At the LDA level, CdZnSSe [R3m] shows a lowest optical phonon at the zone centre (negative if imaginary) of 48.21 cm⁻¹.